First-principles data

Calculations on In₂AlAsSb₂ (space group #119) (biaxially strained by +1.5% in the (001) plane) with PBEsol (remark: without LO-TO splitting) yield a highest zone-center phonon frequency of 308 cm⁻¹. With vdW-DF2, we obtain for SnWS₂Te₂ (space group #156) a volume of 29.5 Å³ per atom. Calculations on Ta3NiPt (space group Fmm2) with HSE06 yield a volume of 16.0 Å³ per atom. With PBEsol, we obtain for CdHgZn2Te4 (space group P3m1) a shear modulus (Hill average) of 17.23 GPa, a Young's modulus (Hill average) of 45.79 GPa, an elastic constant C11 of 67.05 GPa, an elastic constant C12 of 33.94 GPa and an elastic constant C13 of 28.46 GPa. Calculations on TiVAlN (space group #187) with PBEsol yield a lowest optical phonon at the zone centre (negative if imaginary) of 105.4 cm⁻¹, a resistivity from phonons at 300 K (in the basal plane) of 27.80 μΩ cm, a resistivity from phonons at 300 K (along c) of 82.98 μΩ cm, an electron-phonon coupling constant λ of 0.372 and an electrons' mean free path at 300 K of 4.107 nm. With HSE06, we obtain for Cd₄STe₃ (space group #31) a calculated band gap of 1.59 eV. Calculations on Pb₃Ge₂Sn (space group #156) with PBEsol yield a density of states within about 0.4 eV of the Fermi level of 0.417 states/eV per atom. Calculations on Ga2O3 (space group R3m) (-1% biaxial strain in the (0001) plane) with PBEsol yield an energy relative to the unstrained cell of 3.314 meV/atom and a mean in-plane stress, positive in tension of -5.005 GPa.